DFT results

With DFT (r2SCAN), we obtain for tetragonal B1 Mo3 (space group I-4m2) a magnetic moment of 0.00 Bohr magnetons per atom.
With DFT (r2SCAN), we obtain for cubic H3 Ni1 Ta2 (space group Fd-3m) a magnetic moment of 0.00 Bohr magnetons per atom.
Calculations on triclinic Mo2 O7 W1 (space group P-1) with r2SCAN+rVV10 (remark: the magnetic order is undecided) yield a magnetic moment of 0.00 Bohr magnetons per atom.
Calculations on LaZrO2 (space group P1) with DFT (r2SCAN) yield a magnetic moment of 0.00 Bohr magnetons per atom.
With r2SCAN+rVV10, we obtain for monoclinic S5 Sb2 Si1 (space group C2/c) a magnetic moment of 0.00 Bohr magnetons per atom.
With DFT (r2SCAN), we obtain for trigonal Ba1 Mg1 O2 (space group P3₁21) a magnetic moment of 0.00 Bohr magnetons per atom.
Calculations on tetragonal F3 Fe1 (space group I4/mcm) with r2SCAN+U yield a magnetic moment of 0.00 Bohr magnetons per atom.
Calculations on GaSnTaS5 (space group P-1) with r2SCAN+rVV10 yield a magnetic moment of 0.00 Bohr magnetons per atom.
Calculations on monoclinic Lu2 O6 Sr3 (space group C2/m) with DFT (r2SCAN) yield a magnetic moment of 0.00 Bohr magnetons per atom.
Calculations on CoAl2TiO6 (space group R-3m) with r2SCAN+U (remark: the magnetic order is undecided) yield a magnetic moment of 0.31 Bohr magnetons per atom.
With r2SCAN+rVV10, we obtain for orthorhombic As3 Mo1 Ni3 (space group Pbcm) a magnetic moment of 0.00 Bohr magnetons per atom.
Calculations on orthorhombic O4 Sr5 (space group Pmmn) with DFT (r2SCAN) yield a magnetic moment of 0.00 Bohr magnetons per atom.
Calculations on orthorhombic Al2 S4 Ti1 (space group Pnma) with HSE06+D3 yield a magnetic moment of 0.00 Bohr magnetons per atom.
With DFT (r2SCAN), we obtain for triclinic P2 Se12 Sr4 Y2 (space group P1) a magnetic moment of 0.00 Bohr magnetons per atom.
Calculations on hexagonal O5 Sc3 (space group P-6m2) with DFT (r2SCAN) (remark: the magnetic order is undecided) yield a magnetic moment of 0.12 Bohr magnetons per atom.
Calculations on tetragonal As2 Se1 Zn4 (space group P-4) with r2SCAN+rVV10 yield a magnetic moment of 0.00 Bohr magnetons per atom.
Calculations on triclinic Al2 Ba2 Te5 (space group P1) with DFT (r2SCAN) yield a magnetic moment of 0.00 Bohr magnetons per atom.
With optB86b-vdW, we obtain for monoclinic Br6 Pd1 Zn2 (space group C2/m) a magnetic moment of 0.00 Bohr magnetons per atom.
Calculations on BaMgSn2Se6 (space group I4/mcm) with DFT (r2SCAN) yield a magnetic moment of 0.00 Bohr magnetons per atom.
Calculations on tetragonal Mn1 Zn2 (space group I4/mmm) with DFT (r2SCAN) (remark: the magnetic order is undecided) yield a magnetic moment of 1.26 Bohr magnetons per atom.
Calculations on trigonal In2 O6 Ru1 (space group P-31m) with DFT (r2SCAN) yield a magnetic moment of 0.22 Bohr magnetons per atom.
Calculations on monoclinic Be1 F2 (space group P2₁/c) with r2SCAN0 yield a magnetic moment of 0.00 Bohr magnetons per atom.
With r2SCAN+rVV10, we obtain for rhombohedral O7 Sn1 Ti1 W1 (space group R-3m) a magnetic moment of 0.00 Bohr magnetons per atom.
Calculations on monoclinic C1 Cr1 Ti3 (space group C2/m) with DFT (r2SCAN) yield a magnetic moment of 0.00 Bohr magnetons per atom.
With DFT (r2SCAN), we obtain for orthorhombic As1 Mg6 (space group Pmmn) a magnetic moment of 0.00 Bohr magnetons per atom.
Calculations on orthorhombic Fe1 Ge1 Mn2 (space group Cmcm) with DFT (r2SCAN) yield a magnetic moment of 2.13 Bohr magnetons per atom.
Calculations on trigonal In2 Te4 V1 (space group P-3m1) with r2SCAN+rVV10 (remark: the magnetic order is undecided) yield a magnetic moment of 0.00 Bohr magnetons per atom.
With r2SCAN+rVV10, we obtain for Mo2S5 (space group C2) a magnetic moment of 0.00 Bohr magnetons per atom.
Calculations on tetragonal As1 Fe2 Ge1 In2 O10 Th4 (space group P4mm) with DFT (r2SCAN) yield a magnetic moment of 0.00 Bohr magnetons per atom.
With DFT (r2SCAN), we obtain for cubic Co8 Ge3 Mn4 P1 (space group Pm-3m) a magnetic moment of 1.35 Bohr magnetons per atom.
Calculations on rhombohedral Ba4 Ir5 Ni5 O30 Rb6 (space group R-3m) with DFT (r2SCAN) yield a magnetic moment of 0.10 Bohr magnetons per atom.
Calculations on pyrite IrO₂ with DFT (r2SCAN) yield a magnetic moment of 0.21 Bohr magnetons per atom.